Within HSE03, Hf3TiC4 (space group Pm-3m) is found to have a wavenumber of the lowest-lying optical phonon at the Brillouin zone centre (negative if imaginary) of 154.8 cm-1.
Mo2Co2PtNi (space group P4/mmm) (on the lattice of Fe2Co2PtNi) was studied in DFT (PBEsol) (remark: without LO-TO splitting), where its top zone-centre optical mode equals 308 cm-1.